* amorphous Ga2O3 (a-Ga2O3), 12 O atoms (those within 4 Å of the defect) at an O vacancy holding one H (charge +1; as H on metal; the missing O was bonded to 3 Ga; nearest metals Ga at 1.9 Å, Ga at 2.0 Å, Ga at 2.4 Å, Ga at 2.8 Å and Ga at 3.6 Å): DFT-r2SCAN (remark: not checked against measurements; a learned potential made the glass; without the cell's charged background, about 0.2 eV higher per unit of positive charge) average initial-state O 1s core-level binding energy shift relative to the same atoms in the defect-free structure 0.24 eV
* amorphous Ga-Zn oxide (Ga:Zn = 1:2), O atom (bonded to 1 Ga and 3 Zn; 3.11 Å from the defect) at an O vacancy (charge 0; the missing O was bonded to 4 Zn; nearest metals Zn at 1.5 Å, Zn at 1.6 Å, Zn at 1.9 Å, Zn at 2.2 Å and Zn at 3.1 Å): HSE06 on r²SCAN geometries (remark: such values missed their lab check; a learned potential made the glass) ¹⁷O C_Q 1.58 MHz